Relaxed structures from a DFT study of these cases:
- an As dangling bond (backed by two Ga and one In) with added OH near the interface of Al2O3 on In0.5Ga0.5As(110)
- an As dangling bond (backed by two Ga and one In) near the interface of Al2O3 on In0.5Ga0.5As(110)

They can include metastable forms and reference structures, such as a clean host or a free molecule. Learned potentials proposed many of the starting structures, and made any amorphous part.

A periodic cell (Al60As54Ga30H4In24O91, charge +1, net moment 1 μB), relaxed in r2SCAN:
263
Lattice="11.849 0 0 0 12.4576 0 0.4713 -0.3127 30.4117" pbc="T T T"
As 1.665 4.125 0.135
As 1.636 8.221 0.179
As 7.358 8.258 0.173
As 1.646 12.433 0.297
As 7.815 4.137 0.421
Ga 3.106 6.181 0.479
Ga 9.075 1.895 0.627
Ga 8.896 6.448 0.647
Ga 8.938 10.025 0.715
Ga 2.779 2.092 0.843
Ga 2.741 10.29 0.794
As 7.732 12.276 0.793
H 8.542 12.294 2.074
In 0.233 4.125 2.339
In 0.283 8.214 2.423
In 6.131 4.162 2.49
As 10.443 6.197 2.55
In 6.068 8.207 2.458
In 0.183 12.355 2.478
As 10.493 2.028 2.617
As 4.468 2.118 2.617
As 4.443 6.163 2.581
As 10.456 10.241 2.631
As 4.412 10.255 2.595
In 5.853 12.394 2.683
Ga 9.018 2.011 4.637
As 1.702 4.115 4.567
As 7.674 4.102 4.624
Ga 9.052 6.176 4.626
As 1.749 8.215 4.613
As 7.649 8.237 4.578
Ga 9.012 10.306 4.646
As 1.741 12.397 4.615
Ga 3.079 2.049 4.683
Ga 3.137 6.146 4.653
Ga 3.082 10.3 4.676
As 7.617 12.396 4.659
In 0.142 -0.05 6.685
As 10.375 2.019 6.718
In 0.13 4.093 6.662
In 6.084 4.094 6.723
As 4.471 6.163 6.729
As 10.378 6.172 6.722
In 0.13 8.241 6.668
In 6.075 8.233 6.677
As 4.476 10.321 6.712
As 10.385 10.334 6.703
In 6.06 -0.048 6.763
As 4.457 2.035 6.752
As 1.729 -0.053 8.776
As 7.66 -0.049 8.831
Ga 3.087 2.029 8.822
Ga 9.03 2.018 8.81
As 1.705 4.099 8.773
As 7.654 4.093 8.838
Ga 3.088 6.161 8.771
Ga 9.03 6.161 8.809
As 1.716 8.246 8.761
As 7.671 8.247 8.766
Ga 3.093 10.313 8.754
Ga 9.029 10.327 8.769
As 4.469 6.166 10.822
In 6.073 8.228 10.842
As 4.492 10.322 10.781
As 10.373 10.337 10.835
In 6.051 -0.035 10.906
In 11.99 -0.049 10.863
As 4.447 2.035 10.912
As 10.376 2.031 10.898
In 6.077 4.087 10.95
In 11.992 4.089 10.885
As 10.382 6.171 10.901
In 11.986 8.253 10.858
Ga 8.928 10.339 12.843
As 1.792 -0.091 12.905
As 1.77 4.094 12.947
Ga 3.122 6.165 12.876
As 7.621 8.226 12.95
As 1.758 8.255 12.911
Ga 3.182 10.304 12.852
As 7.602 -0.018 13.008
Ga 3.131 2.009 13.027
Ga 9 2.016 12.984
Ga 9.004 6.16 12.978
As 7.614 4.102 13.105
As 10.53 2.013 14.946
As 10.261 10.291 14.859
As 4.583 10.397 14.867
In 11.909 12.292 14.853
As 4.379 6.185 14.988
As 10.418 6.155 15.023
In 6.018 8.22 15.044
In 11.942 8.31 14.955
In 12.063 4.106 15.05
As 4.447 2.008 15.176
In 5.981 4.1 15.249
In 6.231 0.009 15.292
Ga 2.615 6.461 16.7
Ga 3.028 10.325 16.735
As 1.621 -0.076 16.923
Ga 8.92 10.258 16.935
As 8.039 3.796 17.002
Ga 2.801 2.053 17.053
Ga 9.046 6.051 17.087
As 1.388 8.504 17.144
As 7.572 8.075 17.173
Ga 9.78 1.692 17.301
As 1.505 4.28 17.314
As 7.846 0.02 17.392
H 4.005 10.443 17.965
O 3.586 6.637 18.325
O 10.334 10.009 18.27
O 10.882 2.844 18.446
H 7.477 2.401 18.787
O 3.381 1.466 18.903
O 7.622 3.357 18.893
O 9.987 5.572 18.862
O 10.49 0.516 18.971
O 4.974 4.047 19.061
Al 11.365 4.471 19.122
Al 10.982 11.361 19.197
Al 2.105 0.145 19.299
Al 3.826 5.278 19.403
Al 3.86 7.841 19.58
Al 7.04 8.446 19.622
O 5.157 9.025 19.559
Al 9.745 9.122 19.715
O 8.048 9.887 19.658
O 0.785 11.191 19.727
O 8.777 7.682 19.858
Al 11.172 1.846 19.969
Al 4.035 2.695 20.011
O 6.25 11.557 20.052
Al 6.372 3.958 20.188
O 2.783 4.091 20.223
O 3.19 11.269 20.234
O 1.093 1.36 20.272
Al 8.989 6.049 20.259
O 2.284 8.359 20.334
Al 4.844 10.598 20.333
O 5.834 2.256 20.434
O 0.685 5.684 20.388
O 7.327 5.462 20.495
O 4.517 6.502 20.519
Al 1.871 10.101 20.528
O 11.292 8.555 20.642
O 10.92 3.605 20.739
O 10.069 10.763 20.745
Al 6.26 0.65 20.782
Al 8.07 11.198 20.756
Al 0.777 7.386 20.884
O 8.009 0.531 21.088
O 6.694 7.944 21.371
Al 1.659 4.606 21.483
Al 5.963 6.271 21.558
O 10.643 1.17 21.661
O 3.516 2.134 21.684
Al 1.836 1.778 21.805
O 5.478 4.457 21.818
O 9.817 5.933 21.871
Al 11.173 9.953 21.964
O 5.188 0.362 22.085
O 1.18 9.961 22.147
O 4.961 10.155 22.098
Al 8.985 1.401 22.218
Al 10.186 4.197 22.245
O 7.744 10.477 22.381
O 1.113 3.201 22.514
Al 6.447 9.232 22.536
O 8.727 3.133 22.599
O 2.633 5.427 22.691
O 0.566 7.059 22.692
Al 11.443 0.413 23.049
O 1.393 0.49 22.961
Al 4.807 1.95 22.978
Al 10.627 7.143 23.003
O 5.218 6.555 23.14
O 10.412 8.872 23.157
Al 4.733 11.564 23.25
Al 4.356 4.987 23.256
O 11.021 11.232 23.292
O 8.922 0.421 23.695
O 11.11 4.386 23.722
Al 1.956 9.638 23.707
O 2.894 8.162 23.799
O 6.438 1.934 23.868
Al 1.977 6.594 23.905
Al 7.94 11.369 23.945
O 4.276 3.402 24.02
Al 7.567 3.284 24.096
O 3.194 10.871 24.133
O 4.077 0.724 24.176
O 6.135 8.709 24.166
O 6.238 11.656 24.189
Al 0.446 2.992 24.295
O 11.156 1.558 24.352
Al 4.533 7.612 24.372
Al 2.329 0.565 24.484
O 6.9 4.736 24.65
O 10.122 6.718 24.627
Al 10.704 10.021 24.588
O 2.048 2.24 24.95
O 3.597 6.015 24.889
O 0.682 9.655 24.901
O 8.851 10.252 24.946
Al 9.482 1.265 25.218
Al 5.977 0.645 25.266
O 8.795 2.904 25.339
Al 11.223 5.334 25.262
O 0.904 6.383 25.379
Al 3.692 2.787 25.559
O 7.706 0.446 25.948
O 12.07 3.832 25.858
Al 6.542 8.499 25.887
O 2.036 -0.209 26.032
Al 3.311 11.019 25.966
O 7.513 7.002 26.066
O 4.809 8.164 26.103
Al 9.261 7.027 26.157
O 5.016 1.807 26.337
Al 6.835 5.302 26.279
O 4.916 11.469 26.306
O 10.762 10.311 26.364
Al 3.776 5.606 26.619
O 2.986 3.982 26.722
O 10.187 5.643 26.761
O 2.509 9.701 26.816
Al 0.644 9.934 26.758
Al 8.97 10.091 26.776
O 10.074 1.404 26.867
O 7.122 9.812 26.913
Al 8.968 3.043 27.141
O 5.362 5.431 27.081
Al 1.177 6.807 27.128
Al 1.317 3.662 27.239
O 9.438 8.365 27.288
O 2.892 6.953 27.424
O 7.721 4.304 27.478
Al 3.732 8.553 27.495
O 12.142 8.265 27.577
Al 7.907 0.33 27.716
Al 5.744 10.726 27.686
Al 1.748 0.316 27.803
O 0.935 1.97 27.81
O 0.737 5.262 27.943
O 0.491 11.451 27.955
O 9.065 11.457 27.974
Al 4.951 1.209 28.079
O 3.38 0.553 28.24
Al 11.075 1.848 28.227
O 6.271 -0.13 28.296
O 8.024 1.982 28.261
O 10.388 3.495 28.309
Al 10.85 5.196 28.344
O 4.724 9.57 28.473
Al 10.659 8.243 28.616
Al 6.936 3.314 28.843
Al 10.716 11.472 28.774
O 5.416 2.562 29.04
O 10.507 6.593 29.353
O 10.691 0.703 29.496
O 10.581 9.803 29.488
H 4.663 5.886 29.761

A periodic cell (Al60As54Ga30H4In24O91, charge +2), relaxed in r2SCAN:
263
Lattice="11.849 0 0 0 12.4576 0 0.4713 -0.3127 30.4117" pbc="T T T"
As 1.665 4.111 0.138
As 1.651 8.2 0.191
As 7.357 8.253 0.168
As 1.649 12.414 0.3
As 7.818 4.132 0.416
Ga 3.115 6.148 0.477
Ga 9.082 1.887 0.612
Ga 8.898 6.442 0.635
Ga 8.936 10.022 0.704
Ga 2.783 2.074 0.833
Ga 2.751 10.274 0.785
As 7.736 12.271 0.791
H 8.547 12.294 2.072
In 0.233 4.117 2.336
In 0.281 8.206 2.418
In 6.073 8.198 2.449
In 6.137 4.152 2.477
As 10.439 6.192 2.547
In 0.186 12.345 2.475
As 10.493 2.022 2.613
As 4.471 2.113 2.614
As 4.445 6.158 2.584
As 4.416 10.249 2.595
As 10.452 10.237 2.628
In 5.858 12.386 2.673
Ga 9.019 1.999 4.628
As 1.699 4.108 4.567
As 7.67 4.096 4.621
Ga 3.135 6.133 4.649
Ga 9.051 6.164 4.619
As 1.745 8.21 4.613
As 7.646 8.232 4.577
Ga 9.013 10.296 4.642
As 1.739 12.392 4.616
Ga 3.082 2.038 4.676
Ga 3.083 10.289 4.669
As 7.614 12.39 4.657
In 0.142 -0.055 6.684
As 10.369 2.019 6.716
In 0.129 4.087 6.659
In 6.081 4.088 6.716
As 4.467 6.163 6.728
As 10.371 6.172 6.721
In 0.129 8.236 6.665
In 6.074 8.227 6.672
As 4.473 10.32 6.709
As 10.38 10.333 6.704
In 6.06 -0.053 6.758
As 4.454 2.034 6.751
As 1.724 -0.058 8.776
As 7.654 -0.053 8.829
Ga 3.086 2.018 8.822
Ga 9.026 2.01 8.809
As 1.7 4.093 8.771
As 7.644 4.089 8.838
Ga 3.087 6.15 8.771
Ga 9.025 6.15 8.808
As 1.711 8.24 8.761
As 7.662 8.243 8.767
Ga 3.091 10.302 8.751
Ga 9.025 10.317 8.768
As 4.462 6.166 10.825
In 6.069 8.223 10.845
As 4.485 10.324 10.781
As 10.367 10.335 10.834
In 11.989 -0.055 10.864
In 6.051 -0.04 10.907
As 4.442 2.035 10.914
As 10.371 2.028 10.895
In 11.987 4.085 10.883
As 10.373 6.171 10.9
In 11.982 8.246 10.855
In 6.075 4.082 10.954
Ga 8.927 10.324 12.845
As 1.785 -0.094 12.907
As 1.76 4.086 12.945
Ga 3.118 6.154 12.882
As 1.75 8.251 12.909
Ga 3.177 10.293 12.854
As 7.601 -0.025 13.005
Ga 3.128 2.001 13.032
Ga 8.999 2.006 12.986
Ga 9 6.149 12.981
As 7.613 8.221 12.952
As 7.608 4.096 13.109
As 10.257 10.288 14.862
As 4.574 10.392 14.867
In 11.91 12.28 14.865
As 10.529 2.006 14.95
As 4.373 6.186 14.99
As 10.411 6.154 15.022
In 11.941 8.3 14.954
In 12.057 4.103 15.055
In 6.017 8.215 15.052
As 4.445 2.01 15.174
In 6.22 0.003 15.285
In 5.983 4.099 15.26
Ga 2.611 6.453 16.708
Ga 3.016 10.315 16.736
As 1.627 -0.073 16.921
Ga 8.919 10.236 16.944
As 8.044 3.793 17.004
Ga 2.802 2.056 17.058
Ga 9.048 6.048 17.097
As 1.378 8.499 17.142
As 7.568 8.069 17.178
Ga 9.803 1.683 17.323
As 1.502 4.279 17.312
As 7.86 0.009 17.358
H 3.994 10.426 17.963
O 3.579 6.643 18.329
O 10.336 10.012 18.271
O 10.891 2.852 18.45
H 7.464 2.407 18.786
O 3.382 1.474 18.898
O 7.622 3.361 18.886
O 9.988 5.577 18.862
O 10.496 0.524 18.961
O 4.976 4.055 19.059
Al 11.368 4.482 19.135
Al 10.984 11.365 19.2
Al 2.109 0.148 19.303
Al 3.833 5.287 19.41
Al 3.863 7.851 19.583
Al 7.041 8.455 19.629
O 5.162 9.035 19.558
Al 9.749 9.126 19.72
O 8.052 9.895 19.658
O 0.789 11.197 19.721
O 8.777 7.688 19.851
Al 11.177 1.854 19.977
Al 4.038 2.702 20.009
O 6.255 11.569 20.044
Al 6.373 3.966 20.19
O 2.784 4.098 20.22
O 3.194 11.275 20.23
O 1.096 1.365 20.272
Al 8.989 6.057 20.262
O 2.284 8.366 20.33
Al 4.85 10.608 20.336
O 5.838 2.261 20.427
O 0.683 5.687 20.384
O 7.329 5.468 20.494
O 4.526 6.514 20.518
Al 1.874 10.108 20.53
O 11.293 8.56 20.643
O 10.918 3.61 20.742
O 10.074 10.771 20.745
Al 6.264 0.658 20.786
Al 8.072 11.204 20.761
Al 0.777 7.39 20.885
O 8.014 0.538 21.083
O 6.7 7.951 21.375
Al 1.663 4.611 21.484
Al 5.968 6.278 21.562
O 10.644 1.172 21.658
O 3.52 2.139 21.68
Al 1.84 1.784 21.805
O 5.479 4.464 21.816
O 9.818 5.941 21.87
Al 11.175 9.959 21.969
O 5.19 0.367 22.085
O 1.181 9.968 22.147
O 4.966 10.162 22.098
Al 8.987 1.407 22.219
Al 10.184 4.204 22.248
O 7.746 10.484 22.384
O 1.116 3.206 22.512
Al 6.45 9.239 22.541
O 8.727 3.139 22.6
O 2.637 5.434 22.69
O 0.568 7.063 22.69
Al 11.445 0.418 23.049
O 1.395 0.495 22.959
Al 4.807 1.955 22.979
Al 10.628 7.149 23.005
O 5.221 6.562 23.141
O 10.414 8.877 23.16
Al 4.359 4.993 23.259
O 11.022 11.237 23.296
Al 4.734 11.569 23.251
O 8.923 0.427 23.695
O 11.113 4.393 23.72
Al 1.956 9.642 23.708
O 2.895 8.166 23.8
O 6.439 1.938 23.869
Al 1.98 6.599 23.906
O 4.276 3.407 24.018
Al 7.94 11.376 23.952
Al 7.566 3.29 24.098
O 3.195 10.875 24.131
O 4.078 0.729 24.175
O 6.135 8.716 24.169
O 6.237 11.661 24.192
O 11.157 1.565 24.349
Al 0.447 2.998 24.293
Al 4.535 7.618 24.373
Al 2.331 0.57 24.482
O 10.122 6.722 24.627
Al 10.704 10.026 24.593
O 6.894 4.739 24.652
O 3.6 6.02 24.89
O 0.683 9.66 24.903
O 2.047 2.245 24.95
O 8.853 10.258 24.951
Al 9.485 1.272 25.216
Al 5.979 0.652 25.266
O 8.795 2.909 25.34
Al 11.223 5.339 25.261
O 0.906 6.387 25.379
Al 3.693 2.792 25.558
O 7.706 0.449 25.948
O 12.067 3.836 25.856
Al 6.543 8.503 25.889
O 2.04 -0.205 26.03
Al 3.311 11.019 25.963
O 7.512 7.005 26.067
O 4.81 8.169 26.105
Al 9.26 7.03 26.156
O 5.013 1.809 26.339
Al 6.833 5.307 26.282
O 4.912 11.47 26.313
O 10.764 10.312 26.372
Al 3.779 5.611 26.62
O 2.988 3.987 26.722
O 10.189 5.648 26.762
O 2.51 9.704 26.817
Al 0.647 9.936 26.759
Al 8.968 10.093 26.78
O 10.076 1.407 26.867
O 7.121 9.815 26.918
Al 8.967 3.046 27.141
O 5.363 5.435 27.09
Al 1.179 6.809 27.127
Al 1.319 3.665 27.23
O 9.437 8.366 27.29
O 2.894 6.956 27.428
O 7.719 4.306 27.48
Al 3.733 8.557 27.495
O 12.146 8.266 27.584
Al 7.903 0.331 27.715
Al 5.742 10.727 27.691
Al 1.749 0.324 27.79
O 0.936 1.976 27.809
O 0.74 5.262 27.945
O 0.494 11.46 27.956
O 9.064 11.461 27.977
Al 4.948 1.209 28.081
Al 11.076 1.853 28.223
O 6.269 -0.128 28.3
O 3.374 0.562 28.254
O 8.023 1.983 28.261
O 10.387 3.498 28.312
Al 10.853 5.198 28.341
O 4.721 9.571 28.483
Al 10.66 8.244 28.612
Al 6.931 3.314 28.838
Al 10.717 11.474 28.766
O 5.413 2.561 29.047
O 10.509 6.592 29.356
O 10.693 0.708 29.496
O 10.582 9.805 29.488
H 4.673 5.864 29.762

A periodic cell (Al60As54Ga30H4In24O91, charge +2), relaxed in r2SCAN:
263
Lattice="11.849 0 0 0 12.4576 0 0.4713 -0.3127 30.4117" pbc="T T T"
As 1.604 4.112 0.15
As 1.593 8.214 0.199
As 7.331 8.285 0.166
As 1.579 12.402 0.332
As 7.807 4.178 0.441
Ga 3.053 6.162 0.492
Ga 9.058 1.933 0.639
Ga 8.879 6.491 0.658
Ga 8.905 10.063 0.711
Ga 2.688 10.277 0.847
As 7.704 12.309 0.797
Ga 2.697 2.064 0.861
H 8.506 12.323 2.082
In 0.172 4.112 2.357
In 0.236 8.204 2.439
In 6.026 8.187 2.447
In 6.084 4.141 2.481
In 0.117 12.331 2.51
As 4.411 2.096 2.614
As 4.393 6.142 2.586
As 10.397 6.192 2.573
As 4.369 10.231 2.632
As 10.443 2.014 2.657
As 10.394 10.221 2.653
In 5.805 12.378 2.675
As 1.645 4.071 4.578
As 7.61 4.055 4.628
Ga 8.986 6.133 4.636
As 1.699 8.174 4.624
As 7.579 8.189 4.589
As 1.682 12.352 4.638
Ga 3.018 2.005 4.682
Ga 8.952 1.964 4.667
Ga 3.081 6.1 4.66
Ga 3.027 10.258 4.71
Ga 8.941 10.257 4.659
As 7.552 12.349 4.669
In 6.016 4.013 6.721
In 11.907 4.019 6.665
As 4.404 6.083 6.74
As 10.31 6.097 6.729
In 6.003 8.156 6.687
In 11.911 8.166 6.662
As 10.315 10.256 6.713
In 11.921 12.329 6.701
As 10.307 1.941 6.756
As 4.384 1.96 6.756
As 4.409 10.246 6.756
In 5.984 12.339 6.766
Ga 2.998 1.927 8.814
Ga 8.956 1.911 8.849
As 1.622 3.991 8.784
As 7.585 3.984 8.837
Ga 3.01 6.052 8.777
Ga 8.952 6.057 8.807
As 1.647 8.14 8.753
As 7.596 8.141 8.779
Ga 3.014 10.211 8.796
Ga 8.953 10.22 8.772
As 1.65 12.3 8.799
As 7.593 12.299 8.835
As 4.401 6.032 10.819
In 11.889 8.103 10.819
As 4.401 10.184 10.843
As 10.307 10.206 10.831
As 4.362 1.898 10.895
In 5.988 3.942 10.925
In 11.903 3.954 10.895
As 10.291 6.026 10.901
In 5.993 8.104 10.851
In 5.955 12.291 10.887
In 11.918 12.279 10.89
As 10.287 1.886 10.974
Ga 8.855 10.188 12.827
As 1.701 3.932 12.947
Ga 3.073 5.996 12.874
As 1.667 8.058 12.86
Ga 3.044 10.118 12.894
As 1.722 12.226 12.941
Ga 3.074 1.868 13.014
Ga 8.853 1.864 13.032
Ga 8.896 5.984 12.958
As 7.558 8.079 12.956
As 7.491 12.253 13.013
As 7.505 3.942 13.091
In 11.797 8.052 14.826
As 10.259 10.149 14.792
In 11.898 12.167 14.931
As 10.3 5.921 14.991
As 4.361 6.023 14.972
As 4.339 10.068 14.989
As 10.442 1.856 15.074
In 12.041 3.965 15.075
In 6 8.048 15.069
As 4.426 1.875 15.152
In 5.925 12.139 15.198
In 5.995 3.957 15.278
Ga 2.593 6.354 16.652
Ga 2.678 9.929 16.8
Ga 8.961 9.941 16.853
Ga 2.823 1.993 17.038
As 7.759 12.019 17.026
As 1.66 12.243 16.988
Ga 9.053 5.873 17.113
As 1.033 8.158 17.101
As 7.564 7.882 17.213
As 1.542 4.209 17.298
Ga 10.119 1.781 17.47
As 7.412 4.124 17.603
H 7.773 1.701 17.68
O 8.353 2.47 17.901
H 3.481 9.544 18.189
O 10.362 10.049 18.247
O 3.525 6.717 18.272
O 11.087 2.944 18.567
O 3.408 1.525 18.9
O 10.018 5.569 18.906
O 10.54 0.611 18.96
O 4.864 4.185 19.069
Al 11.039 11.419 19.144
Al 11.48 4.598 19.224
Al 2.158 0.203 19.336
Al 3.884 8.056 19.387
Al 3.748 5.438 19.451
O 5.288 9.17 19.538
Al 7.088 8.529 19.635
O 8.093 9.975 19.649
Al 9.792 9.197 19.724
O 0.819 11.261 19.767
O 8.827 7.756 19.866
Al 4.024 2.807 19.983
O 6.326 11.732 19.962
Al 11.275 1.936 20.072
Al 6.285 4.143 20.159
O 3.27 11.339 20.189
O 1.169 1.414 20.327
O 5.948 2.406 20.284
O 2.736 4.184 20.252
Al 9.018 6.123 20.282
O 2.306 8.446 20.295
Al 4.955 10.728 20.326
O 0.703 5.781 20.391
O 4.547 6.708 20.429
O 7.356 5.529 20.542
Al 1.943 10.177 20.536
O 11.331 8.651 20.646
Al 6.362 0.815 20.733
O 10.118 10.863 20.715
O 11.023 3.695 20.83
Al 8.15 11.293 20.755
Al 0.823 7.492 20.882
O 8.101 0.633 21.066
O 6.746 8.04 21.385
Al 1.642 4.687 21.537
Al 5.935 6.413 21.538
O 10.704 1.236 21.684
O 3.603 2.225 21.666
Al 1.927 1.86 21.85
O 5.401 4.593 21.761
O 9.853 6.019 21.891
Al 11.229 10.052 21.955
O 5.318 0.505 22.059
O 1.242 10.048 22.15
O 5.046 10.296 22.078
Al 9.044 1.486 22.239
Al 10.224 4.295 22.298
O 7.799 10.581 22.373
Al 6.503 9.335 22.542
O 8.786 3.214 22.625
O 1.184 3.262 22.569
O 2.64 5.527 22.705
O 0.602 7.15 22.689
O 1.462 0.564 22.985
Al 4.873 2.056 22.996
Al 10.666 7.239 23.015
Al 11.515 0.495 23.078
O 5.225 6.656 23.13
O 10.456 8.968 23.147
Al 4.803 11.697 23.228
Al 4.355 5.092 23.26
O 11.067 11.319 23.286
O 8.972 0.511 23.711
Al 2.009 9.74 23.716
O 11.176 4.477 23.751
O 2.932 8.257 23.809
O 6.489 2.037 23.899
Al 2.005 6.7 23.924
O 4.318 3.502 24.025
Al 7.991 11.461 23.952
O 4.129 0.806 24.13
Al 7.631 3.372 24.126
O 3.26 10.962 24.132
O 6.172 8.804 24.164
O 6.292 11.756 24.189
Al 0.502 3.07 24.339
O 11.212 1.636 24.377
Al 4.568 7.709 24.379
Al 2.397 0.643 24.507
O 6.966 4.835 24.645
O 10.176 6.814 24.643
Al 10.747 10.105 24.585
O 3.631 6.106 24.895
O 0.729 9.754 24.901
O 8.892 10.333 24.945
O 2.109 2.316 24.977
Al 9.532 1.345 25.245
Al 6.03 0.724 25.291
Al 11.277 5.425 25.29
O 8.857 2.989 25.36
O 0.948 6.482 25.402
Al 3.736 2.897 25.579
O 12.125 3.92 25.89
Al 6.588 8.589 25.886
O 7.757 0.531 25.963
Al 3.371 11.088 25.968
O 2.107 -0.13 26.05
O 7.56 7.095 26.067
O 4.854 8.253 26.104
Al 9.309 7.117 26.172
O 5.028 1.873 26.338
Al 6.887 5.394 26.278
O 4.968 11.564 26.313
O 10.802 10.39 26.359
Al 3.817 5.699 26.63
O 3.024 4.078 26.746
O 10.233 5.73 26.778
O 2.553 9.779 26.816
Al 0.682 10.019 26.763
Al 9.015 10.175 26.782
O 10.122 1.487 26.893
O 7.166 9.901 26.914
O 5.407 5.515 27.068
Al 9.019 3.131 27.163
Al 1.221 6.9 27.156
Al 1.361 3.747 27.285
O 9.479 8.452 27.305
O 2.939 7.043 27.439
O 7.765 4.392 27.482
Al 3.779 8.639 27.497
O 12.18 8.356 27.595
Al 7.953 0.414 27.733
Al 5.792 10.812 27.696
Al 1.79 0.391 27.811
O 0.973 2.041 27.825
O 0.778 5.356 27.971
O 0.52 11.534 27.957
O 9.11 11.537 27.984
Al 4.976 1.286 28.094
O 6.312 -0.043 28.305
O 3.409 0.626 28.303
Al 11.115 1.927 28.261
O 8.063 2.069 28.268
O 10.432 3.58 28.333
Al 10.89 5.283 28.367
O 4.769 9.654 28.473
Al 10.696 8.321 28.637
Al 6.965 3.399 28.836
Al 10.752 11.547 28.801
O 5.442 2.659 29.016
O 10.524 6.672 29.375
O 10.709 0.779 29.524
O 10.597 9.877 29.515
H 4.597 5.869 29.761
